First-principles data

## wurtzite AlN with 16.7% Ga on the cation sublattice, stress-free, Al40Ga8N48 SQS supercell, one configuration
HSE06 results
remark: this method missed its lab check
theoretical energy band gap (counting any defect levels): 5.15 eV

## α-cristobalite SiO2(101) surface with 4.9 single silanol groups per nm², Mo atom (in Cl3HMoS; bonded to 3 Cl and S, and to O of the surface) of the adsorbed product of the step O-MoCl4* + H2S → O-MoCl3(SH)* + HCl (earlier: MoCl5 binds at O-H and loses Cl as HCl), coverage = 0.61/nm2
r2SCAN+rVV10 results
remark: the product may have lower forms
smallest bonded Mo–Cl distance: 2.26 Å
max. Mo-Cl bond distance: 2.39 Å
Mo–S bond length: 2.28 Å
length of the Mo-O bond to the substrate: 1.81 Å
z coordinate relative to the highest non-hydrogen atom of the slab without adsorbate: 1.4 Å

## beta-Si3N4, pair made of a vacancy on the N sublattice and a substitutional Ge impurity at the Si site, S = 1/2 center of charge -2 and roughly Cs symmetry, on the N site coordinated by 3 Si at 1.74 Å on average
DD-PBE0 on HSE06 geometries results
total net spin on germanium atoms: 0.34 electrons
total net spin on nitrogen atoms: 0.35 electrons
total net spin on silicon atoms: 0.31 electrons

## splitting of chemisorbed SiHBr into adsorbed SiBr and a hydrogen adatom on Si-terminated TaSi2(10-12)
harmonic transition-state theory on RPBE//rev-vdW-DF2 results
log10 kb (s⁻¹ per site, unit coverages) at 300 °C: 10.9

## oxygen vacancy (V_O) close to the interface between amorphous Al2O3 and amorphous InGa3Zn2O8, 1.3 Å into the amorphous Al2O3 from interface 2, total charge 0, reaction: the O vacancy + H2 → 2 H on its cations
RPBE results
remark: one path at one site in one model; not checked against measurements
energy of the initial state with respect to the neutral site plus free H2: 1.44 eV
energy at the top of the minimum-energy path relative to the unreacted neutral site and isolated H2: 1.69 eV
final-state energy on the reaction path, measured from the unreacted neutral site and isolated H2: 0.45 eV

## Si in place of one Ru atom 2.2 Å below the Ru/Si-terminated CsCl-type RuSi(110) surface
BEEF-vdW on rescaled rev-vdW-DF2 geometries results
remark: the same calculation in rev-vdW-DF2 missed its lab check on pure metals; metastable, as a structure with a displaced host atom lies lower
formation energy of substitutional Si on the Ru site (referenced to the elemental solids): 2.59 eV
segregation energy ΔE_seg referenced to a like site 4.2 Å beneath the surface (negative values favour this site): -0.88 eV

## 3-atom Rh cluster on bare Si0.5Ge0.5(100), with buckled dimers (p(2×2)), lowest-energy isomer located, incl. any surface reaction
rev-vdW-DF2 results
remark: the same calculation in r2SCAN+rVV10 missed its lab check; may include a change of the surface itself; an atom lies within the surface; it reacts with the surface, and a lower structure may well be missing
energy per atom above the bulk-metal reference: -0.23 eV
average energy per atom needed to remove all atoms of the cluster from the surface to vacuum as free atoms: 6.34 eV

## C15 ZrNi2, crystal structure from r2SCAN
PBEsol results
remark: the lattice has imaginary phonons at 295 K in one or more functionals
specific Sharvin conductance, (001) plane: 0.747 ×10¹⁵ S/m²
specific Sharvin conductance, (110) plane: 0.774 ×10¹⁵ S/m²
specific Sharvin conductance, (111) plane: 0.786 ×10¹⁵ S/m²